Computed values

According to LDA, C$_7$H$_6$N$_4$Te$_3$ (P$\bar{1}$) has a calculated electronic band gap of 0.96 eV.
According to LDA, C$_{10}$H$_2$CuF$_{12}$O$_4$ (P$\bar{1}$) has a calculated electronic band gap of 0.74 eV.
According to HSE06, BrPdS (C2/m) has a calculated electronic band gap of 1.42 eV.
At the TPSS level, Al2SbP (I-42d) (at 2 GPa) shows a calculated electronic band gap of 0.84 eV.
At the HSE06 level, HfSe$_8$Sn$_2$Zr (P3m1) shows a calculated electronic band gap of 1.07 eV.
According to evGW@r2SCAN, C16H22O8 (P-1) has a calculated electronic band gap of 6.35 eV.
According to rSCAN, O$_4$ScY (Cm) (-0.5% biaxial strain in the (001) plane) has a calculated electronic band gap of 4.05 eV.
According to r2SCAN0, hexagonal Ga2S3 (P61) has a calculated electronic band gap of 3.95 eV. Experimentally, Ga2S3 (α) has an optical gap of 3.42 eV (77 K).
According to optB88-vdW, As$_2$O$_9$S$_2$ (P2$_1$/c) has a calculated electronic band gap of 4.22 eV.
At the HSE06 level, C54 Ge$_2$Ti (Fddd) (-0.5% biaxial strain in the (010) plane) shows a calculated electronic band gap of 0.00 eV. As measured, unstrained Ge2Ti (Fddd) has a band gap of 0 eV (metallic, no gap).
At the r2SCAN level, Al$_3$B$_2$P$_5$ (R3m) shows a calculated electronic band gap of 1.22 eV.
At the SG4 level, Hf3Nb2Pt (Cmmm) shows a calculated electronic band gap of 0.00 eV.
At the GLLB-SC level, Ba$_2$PbS$_3$ (P$\bar{3}$m1) (P3m1 order with 17% unlike pairs) shows a calculated electronic band gap of 2.60 eV.
At the GW (G0W0 from r2SCAN) level, Pb$_5$S$_3$SnTe$_3$ (P3m1) shows a calculated electronic band gap of 0.82 eV.
At the r2SCAN+D3(BJ) level, PtS$_6$Sn$_2$ (C2/m) (-0.5% biaxial strain in the (001) plane) shows a calculated electronic band gap of 1.55 eV.
According to SG4, Rb2N2F (C2/m) (+3.6% shear strain between [001] and [010]) has a calculated electronic band gap of 0.00 eV.